Simulation summary

When Nb(Ga) in wurtzite GaN in P6₃mc (charge +1, spin 1/2, about C1 symmetry, nucleus: Nb with 4 N at 1.98 to 2.05 Å, part of the defect and with the most spin) is calculated with DD-PBE0 on HSE06 geometries (remark: not checked against measurements), the ⁹³Nb NQCC is -66.7 MHz. When F on O's site next to Nb on Hf's site in monoclinic HfO2 in P21/c (charge -1, spin 1/2, on the O site with 3 Hf at a mean 2.08 Å, about C1 symmetry, nucleus: Nb with 6 O at 2.10 to 2.28 Å and 1 F at 2.24 Å, part of the defect and with the most spin) is calculated with HSE (remark: not checked against measurements; this charge is never the stable one; the sign means little, as η is near 1), the ⁹³Nb NQCC is 32.2 MHz and the asymmetry parameter η is 1.